DFT results

- clean (111) surface of Cu2O, surface Cu atom (bonded to O, and to C of the adsorbate; 0.5 Å below the adsorbate-free surface's top heavy atom) beside intact adsorbed Mo(CO)6, adsorption density 0.81 nm⁻²: r²SCAN ΔSCF on r²SCAN+rVV10 geometries (remark: its lab check passed, but had no case like this; another termination may be more stable; the surface is metastable, as it has a lower form; partly dissociated, with a bond stretched by over 18%; includes a rearrangement of the slab; its calibration, in a metal, may not carry over; a bond of the surface opens; less sure, as electrons probably drifted into a level that the hole pulls down; less sure for a transition metal in a compound) core-level Cu 2p3/2 binding energy (from the vacuum level of the adsorbate-free surface, calibrated to one measured line) 938.33 eV